{"formula": "AlInGa2Zn2O8", "sg": "C2/m", "xc": "PBE0", "calculated band gap Eg [eV]": 4.70}